Calculated properties

compound & symmetry & system & method & remark & result & measured \\
\hline
FeB-type HfSi & - & +3.38% [010]/[100] shear strain & hybrid DFT (HSE06) & - & density of states within about 0.2 eV of the Fermi level 0.173 states/eV per atom; energy relative to the unstrained cell 9.558 meV/atom; shear stress 5.323 GPa & - \\
Si5C3 & R3m & - & hybrid DFT (HSE06) & - & density of states within about 0.2 eV of the Fermi level 0.141 states/eV per atom & - \\
tetragonal Hf$_{3}$Se$_{2}$ & I4/mmm, tetragonal & - & HSE06+D3(BJ) & - & volume 19.7 Å³ per atom & - \\
monoclinic HfZr$_{2}$Ti$_{3}$Al$_{6}$ & C2/m, monoclinic & - & DFT (r2SCAN) & - & density of states within about 0.4 eV of the Fermi level 0.747 states/eV per atom; highest zone-centre vibration of the computed cell 319.5 cm⁻¹; energy of mixing from HfTiAl2 and ZrTiAl2 in the P4/mmm structure 0.245 meV/atom & - \\
AgCuCdSnSe4 & I-4 & - & PET-OMat-S (machine-learned potential) & without LO-TO splitting & highest zone-center phonon frequency 209 cm⁻¹ & - \\
TaAu & Pmmn & - & rMS-RPBEl & - & density of states within about 0.2 eV of the Fermi level 0.476 states/eV per atom; mean Fermi velocity 4.333 10⁵ m/s & - \\
cubic Mn$_{6}$InGaC$_{2}$ & Fm-3m, cubic & under uniaxial strain of -2% in the [001] direction & DFT-PBEsol & - & density of states within about 0.2 eV of the Fermi level 0.771 states/eV per atom; spin polarisation near the Fermi level -39.32 %; largest spin moment on one atom 1.279 μB; energy relative to the unstrained cell 5.837 meV/atom; uniaxial stress, positive in tension -8.750 GPa & - \\
Hf2RhGa & P4/mmm & - & hybrid DFT (HSE06) & - & density of states within about 0.2 eV of the Fermi level 0.646 states/eV per atom; mean Fermi velocity 4.791 10⁵ m/s & - \\
tetragonal SnCd$_{4}$Se$_{5}$ & I-4, tetragonal & - & DFT-PBEsol & - & elastic constant C33 57.43 GPa; elastic constant C44 2.78 GPa; Poisson's ratio (Hill average) 0.458; longitudinal speed of sound in a polycrystal 3.140 km/s; transverse speed of sound in a polycrystal 0.878 km/s; elastic Debye temperature 96.19 K & - \\
cubic Cs$_{2}$RbIrH$_{6}$ & Fm-3m, cubic & - & DFT-PBEsol & - & longitudinal speed of sound in a polycrystal 2.822 km/s; transverse speed of sound in a polycrystal 1.592 km/s; elastic Debye temperature 204.1 K & - \\
tetragonal Ta$_{5}$Fe & P4/mmm, tetragonal & biaxially strained by +2.4% in the (100) plane, cell otherwise fixed & PET-OMat-S (machine-learned potential) & - & lowest optical phonon at the zone centre (negative if imaginary) 52.64 cm⁻¹ & - \\
chalcopyrite CuInSe$_{2}$ & I-42d, tetragonal & - & r²SCAN+D3(BJ)-ATM & doubtful: the gap is so narrow that the bands may be crossed or inverted & theoretical smallest direct gap 0.065 eV & band gap 1.05 eV (chalcopyrite) \\
PdNiAgIn2 & P3m1 & at 12 GPa & vdW-DF3-opt1 & - & volume 16.4 Å³ per atom & - \\
rhombohedral HgCd$_{6}$SeTe$_{6}$ & R3m, rhombohedral & - & PET-OMat-S+D3(BJ) (machine-learned potential) & - & volume 33.9 Å³ per atom & - \\
HfZr3In2 & P-3m1 & - & r²SCAN-L & - & formation energy -0.24 eV per atom & - \\
trigonal RbCdAlBr$_{6}$ & P312, trigonal & - & r²SCAN-L & - & mean electron effective mass 0.43 electron masses & - \\